Simulation summary

C28H46Ni in P-1 by r²SCAN+rVV10 → electron band mass 20.00 m₀